{"formula": "α-cristobalite SiO₂(101) slab terminated by 4.9 single Si–OH groups per nm² of surface", "case": "etch step (*O)2(*S)SiF + HF(g) → (*O)2SiF2 + *SH (HF breaking the Si-S back bond; S in place of one of the site's O neighbours), 1.63 nm² supercell", "xc": "transition-state theory on HSE06-D3(BJ)//r2SCAN+rVV10 with a CCSD(T) cluster correction", "remark": "r2SCAN+rVV10 missed its lab check on barriers; a higher saddle may lie on the way", "log10(r/s⁻¹) for barrier crossing per vacant site from the gas at 1 Torr and 250 °C": -9.1, "log10(r/s⁻¹) for barrier crossing per vacant site from the gas at 1 Torr and 600 °C": -4.4, "log10 k (k in s⁻¹, reaction from the adsorbed state, 25 °C)": -18.4, "log10 k (k in s⁻¹, reaction from the adsorbed state, 250 °C)": -5.1, "log10 k (k in s⁻¹, reaction from the adsorbed state, 600 °C)": 2.0}
{"formula": "Si(111) with one H on each top Si atom", "case": "etch step (*Si)Si(OH)3 + H2O(g) → *SiH + Si(OH)4(g) (H2O breaking the last Si-Si back bond), surface unit cell of 1.15 nm²", "xc": "transition-state theory on ωB97M-V//r2SCAN+rVV10", "remark": "r2SCAN+rVV10 missed its lab check on barriers; the reference surface relaxed to a lower form", "log10(rate/s⁻¹) per free site, from the gas at 1 Torr and 25 °C": -15.3, "log10(rate/s⁻¹) per free site, from the gas at 1 Torr and 250 °C": -8.0, "log10(rate/s⁻¹) per free site, from the gas at 1 Torr and 600 °C": -4.0, "log10 of the surface reaction rate constant in s⁻¹ at 25 °C, from the adsorbed state": -11.5, "log10 of the surface reaction rate constant in s⁻¹ at 250 °C, from the adsorbed state": -1.3, "log10 of the surface reaction rate constant in s⁻¹ at 600 °C, from the adsorbed state": 4.1}